Simulation summary

Q: What does HSEsol+SOC give for rhombohedral Sr₃LiAu₂Sn₃ [R32] (remark: doubtful: it includes the strain energy of another functional's geometry)?
A: The mixing energy relative to SrLiSn and SrAuSn in the P-6m2 structure is 9.346 meV per atom.

Task: estimate the PET-OMAD-S (machine-learned potential) result for Sr3Li2AuSn3 [R32] (remark: doubtful: the cell and its end members may not have kept one structure).
Answer: mixing energy relative to SrLiSn and SrAuSn in the P-6m2 structure 9.387 meV per atom